Simulation summary

1. a single Co adatom on Ru(0001) with Al in a quarter of its top layer: PBEsol (remark: the added element's arrangement is assumed) minimum adatom–Ru distance at the TS of the lowest-barrier hop 2.21 angstrom, h$_{TS}$ of the easiest hop (zero at the clean surface's outermost atom) 1.56 angstrom, Bader charge at the transition state of the lowest-barrier hop -0.25 e, absolute Hirshfeld spin moment of the adatom at the saddle point of the easiest hop 1.68 Bohr magnetons
2. Mo/Ru(2 ML)/Rh(111) (single adatom, pseudomorphic film): PBEsol (remark: the added element's arrangement is assumed) minimum adatom–Ru distance at the TS of the lowest-barrier hop 2.27 angstrom, h$_{TS}$ of the easiest hop (zero at the clean surface's outermost atom) 1.74 angstrom, Bader charge at the transition state of the lowest-barrier hop 0.46 e, absolute Hirshfeld spin moment of the adatom at the saddle point of the easiest hop 0.00 Bohr magnetons
3. isolated Ir adatom on the bare RuAl(110) surface: rev-vdW-DF2 nearest-neighbor Ru distance at the lowest-energy site 2.39 angstrom, height h at the preferred adsorption site, above the top atom of the clean surface 1.77 angstrom, Bader charge at the most stable site -0.79 e, abs(m$_{s}$) of the adatom from Hirshfeld partitioning, lowest-energy adsorption site 0.00 Bohr magnetons
4. single adatom of Mo on the Cu(111) substrate capped with one pseudomorphic Ru layer: PBEsol (remark: the adatom is partly embedded, or the surface buckles under it; the added element's arrangement is assumed) nearest-neighbor Ru distance at the lowest-energy site 2.36 angstrom, height h at the preferred adsorption site, above the top atom of the clean surface 1.26 angstrom, Bader charge at the most stable site 0.60 e, abs(m$_{s}$) of the adatom from Hirshfeld partitioning, lowest-energy adsorption site 0.01 Bohr magnetons
5. single adatom of Mo on the Ta(110) substrate capped with one pseudomorphic Ru layer: PBEsol (remark: the adatom is metastable, as it's lower once it enters or rearranges the surface; the clean slab's structure differs between functionals; the added element's arrangement is assumed) nearest-neighbor Ru distance at the lowest-energy site 2.35 angstrom, height h at the preferred adsorption site, above the top atom of the clean surface 1.11 angstrom, Bader charge at the most stable site 0.34 e, abs(m$_{s}$) of the adatom from Hirshfeld partitioning, lowest-energy adsorption site 0.00 Bohr magnetons
6. Mo/Ru(2 ML)/Ir(111) (single adatom, pseudomorphic film): r²SCAN+rVV10 (remark: the program warned about an electronic state; the added element's arrangement is assumed) minimum adatom–Ru distance at the TS of the lowest-barrier hop 2.26 angstrom, h$_{TS}$ of the easiest hop (zero at the clean surface's outermost atom) 1.67 angstrom, Bader charge at the transition state of the lowest-barrier hop 0.49 e, absolute Hirshfeld spin moment of the adatom at the saddle point of the easiest hop 0.00 Bohr magnetons
7. single Pt adatom on a pseudomorphic two-layer Ru film on Pt(111): r²SCAN+rVV10 (remark: the added element's arrangement is assumed) nearest-neighbor Ru distance at the lowest-energy site 2.51 angstrom, height h at the preferred adsorption site, above the top atom of the clean surface 1.78 angstrom, Bader charge at the most stable site -0.46 e, abs(m$_{s}$) of the adatom from Hirshfeld partitioning, lowest-energy adsorption site 0.00 Bohr magnetons, hcp−fcc hollow-site energy difference -0.470 eV